- RuAl (space group Pm-3m), step along [1-11] on the (110) surface, unreconstructed, one layer high, from the vicinal (4 3 -1) surface with terraces 8.5 Å wide, for the Al atom with 8 neighbours within 3.09 Å: PBEsol z − z$_{bulk}$ (z along the outward normal of the vicinal surface) -0.08 angstrom, average bond length change relative to bulk -1.3 %
- pristine TiN(100), MoOF4 adsorbed on a full inhibitor layer of acetic acid (bound by AcOH → C2H3O2* + ½ H2; 5.6 per nm²), less one molecule per cell,, 1.78 nm² cell: transition-state theory on optB88-vdW//r²SCAN+rVV10 (remark: not checked against measurements; with estimated vibrations) Arrhenius E$_{a}$ for molecular desorption at 400 °C 3.07 eV, base-10 logarithm of the rate constant for desorption of the intact molecule in s⁻¹ at 250 °C -11.2, base-10 logarithm of the rate constant for desorption of the intact molecule in s⁻¹ at 400 °C -4.6, base-10 logarithm of the rate constant for desorption of the intact molecule in s⁻¹ at 550 °C -0.4
- amorphous 1:4:1 indium-gallium-zinc oxide, In atom (neighbours O at 2.03, 2.05, 2.08, 2.34 and 2.42 Å; nearest metal Ga at 3.02 Å; 4.96 Å from the defect) at an O vacancy (charge +1; the missing O was bonded to 1 Ga and 2 Zn; nearest metals Ga at 1.8 Å, Zn at 2.0 Å, Zn at 2.3 Å, Ga at 3.2 Å and Ga at 3.5 Å): r2SCAN (remark: not checked against measurements; a learned potential made the glass; this method's Ga and In couplings were 30 to 70% too small in two measured radicals; the isotropic part lacks core polarization; this form is never the stable one in HSE06) ¹¹⁵In hyperfine tensor average (A$_{xx}$ + A$_{yy}$ + A$_{zz}$)/3 171 MHz, A$_{min}$(¹¹⁵In) (hyperfine principal value of smallest magnitude) 168 MHz, principal value of A(¹¹⁵In) with the second-largest magnitude 168 MHz, largest-magnitude eigenvalue of the In-115 hyperfine matrix 177 MHz
- Ir (space group Fm$\bar{3}$m, no. 225), slip by 1/6[11-2] on (111), under 2% tensile biaxial strain in the plane: r2SCAN magnitude of the slip vector 1.601 angstrom
- Hf(NMe2)4 adsorbed on hydroxylated monoclinic HfO2(001), with 7.6 bridging OH per nm², coverage 0.95 per nm², intact: rev-vdW-DF2//r²SCAN+rVV10 (remark: not checked against measurements; at best metastable, as a reacted form is lower in r2SCAN+rVV10) energy of adsorption, negative when adsorption is favorable -1.74 eV
- a-SiO$_{2}$ slab with 4.1 surface OH per nm², reaction O-H* + RuO4 → O-RuO3(OH)* at a full inhibitor layer of methanesulfonic acid (bound by MeSO3H + OH* → CH3SO3* + H2O; 3.4 per nm²), less one molecule per cell,, 1.45 nm² cell, gas at 10 Pa: transition-state theory on rev-vdW-DF2//r²SCAN+rVV10 (remark: not checked against measurements; one patch of a glass that a learned potential made; the slab has a lower form; with estimated vibrations) log10 of the rate constant from the adsorbed state in s⁻¹ at 250 °C -1.2
- amorphous indium-zinc oxide (2:1 In:Zn), O atom (bonded to 4 In; 2.81 Å from the defect) at interstitial H (charge -1; as a hydroxyl; nearest metals In at 2.5 Å, Zn at 2.6 Å, In at 2.7 Å, In at 2.9 Å and In at 2.9 Å): LAK on r²SCAN geometries (remark: such values missed their lab check; a learned potential made the glass; it may ionize in a larger cell; metals trap two of the electrons, and in HSE06 such forms are almost never as stable as charge +1; includes a lasting rearrangement of the glass) ¹⁷O quadrupole coupling constant (C_Q) 1.97 MHz
- (0001)-oriented β-Si$_{3}$N$_{4}$ covered by NH$_{2}$ and NH species at respective areal densities of 6.0 and 6.0 per nm², etch step (*N)2(*NH)SiH + HCl(g) → (*N)2(*NH)SiCl + H2(g) (HCl replacing H), 1.50 nm² cell: r²SCAN+rVV10 E$_{HOMO}$ (slab, before reaction, vs. vacuum) -4.33 eV, position of the slab's lowest empty level prior to reaction, with the vacuum level set to zero -0.54 eV, Δμ$_{z}$ per cell (TS − initial surface, z pointing out of the surface) -0.58 e Å